Task: estimate the HSE result for the sodium–carbon complex (Naᵢ–C(Si)) in α-quartz silicon dioxide (most stable geometry for each charge state) (remark: the pair may not be bound; the supercell may bias an open shell's anisotropy; it may have changed its form; not checked against measurements).
Answer: defect level E(+2/+1) − Ev, (001) biaxial strain of -2% 0.173 eV

Task: estimate the HSE result for Al on Zr's site next to Y on Hf's site in HfZrO4 (Pc) (an ordered alloy, in its lowest form at each charge) (remark: its two charges lie on unlike sites or axes; it may have changed its form; not checked against measurements).
Answer: defect level E(0/-2) − Ev, (001) biaxial strain of -2% 1.446 eV and defect level E(0/-2) − Ev, uniaxially stressed along [100] to -1% strain 1.490 eV

Task: estimate the HSE result for the phosphorus–boron complex (P(Si)–B(Si)) in sinoite (disilicon dinitride oxide) (most stable geometry for each charge state) (remark: the supercell may bias an open shell's anisotropy; its two charges lie on unlike sites or axes; it may have changed its form; not checked against measurements).
Answer: defect level E(+1/0) − Ev, (001) biaxial strain of -2% 0.632 eV